DFT results

Compound & Symmetry & Case & Theory & Remark & Result \\
\hline
Ag2ZnSiSe4 & I-4 & holes & HSE06 with spin–orbit coupling & - & S (600 K, doping 1e+18 cm⁻³) 724 uV/K; S (600 K, doping 1e+19 cm⁻³) 526 uV/K; S (600 K, doping 1e+20 cm⁻³) 332 uV/K; S (600 K, doping 1e+21 cm⁻³) 155 uV/K \\
alpha-SnS & Pnma, no. 62 & electrons & r2SCAN with spin–orbit coupling & The undoped crystal's own electrons and holes change the coefficient by 10 μV/K or more up to 10¹⁸ per cm³ at 600 K and up to 10¹⁹ at 900 K, and the second set's often at heavier doping and lower temperature too. Those values hang on the gap, and on giving electrons and holes the same relaxation time. r2SCAN usually makes a gap too narrow. HSE06 gives these bands a gap of 0.66 eV & S (600 K, doping 1e+18 cm⁻³) -397 uV/K; S (600 K, doping 1e+19 cm⁻³) -247 uV/K; S (600 K, doping 1e+20 cm⁻³) -93 uV/K \\
tetragonal Ca$_{2}$Ga$_{2}$SiO$_{6}$(OH)$_{2}$ & I$\bar{4}$2m, no. 121 & electrons & HSE06 with spin–orbit coupling & - & S (600 K, doping 1e+18 cm⁻³) -482 uV/K; S (600 K, doping 1e+19 cm⁻³) -287 uV/K; S (600 K, doping 1e+20 cm⁻³) -116 uV/K \\
orthorhombic TiRuSi & Pnma, no. 62 & electrons & r2SCAN with spin–orbit coupling & The undoped crystal's own electrons and holes change the coefficient by 10 μV/K or more up to 10²¹ per cm³ at 300 K, up to 10²¹ at 600 K and up to 10²¹ at 900 K, and the second set's often at heavier doping and lower temperature too. Those values hang on the overlap, and on giving electrons and holes the same relaxation time. HSE06 gives these bands no gap & S (600 K, doping 1e+18 cm⁻³) -30 uV/K; S (600 K, doping 1e+19 cm⁻³) -30 uV/K; S (600 K, doping 1e+20 cm⁻³) -34 uV/K; S (600 K, doping 1e+21 cm⁻³) -55 uV/K \\
rhombohedral ordered Mg$_{0.5}$Zn$_{0.5}$O & R$\bar{3}$m, no. 166 & electrons & HSE06 with spin–orbit coupling & - & S (600 K, doping 1e+18 cm⁻³) -429 uV/K; S (600 K, doping 1e+19 cm⁻³) -237 uV/K; S (600 K, doping 1e+20 cm⁻³) -83 uV/K \\
tetragonal Ba$_{2}$Ca$_{2}$Sb$_{2}$O & I4/mmm, no. 139 & electrons & HSE06 with spin–orbit coupling & - & S (600 K, doping 1e+18 cm⁻³) -418 uV/K; S (600 K, doping 1e+19 cm⁻³) -228 uV/K; S (600 K, doping 1e+20 cm⁻³) -83 uV/K \\
tetragonal CaLa$_{2}$Ta$_{2}$N$_{6}$ & I4/mmm, no. 139 & electrons & HSE06 with spin–orbit coupling & - & S (600 K, doping 1e+18 cm⁻³) -513 uV/K; S (600 K, doping 1e+19 cm⁻³) -319 uV/K; S (600 K, doping 1e+20 cm⁻³) -156 uV/K; S (600 K, doping 1e+21 cm⁻³) -56 uV/K \\
trigonal BaCaAg$_{2}$P$_{2}$ & P$\bar{3}$m1, no. 164 & electrons & HSE06 with spin–orbit coupling & - & S (600 K, doping 1e+18 cm⁻³) -487 uV/K; S (600 K, doping 1e+19 cm⁻³) -444 uV/K; S (600 K, doping 1e+20 cm⁻³) -255 uV/K; S (600 K, doping 1e+21 cm⁻³) -97 uV/K \\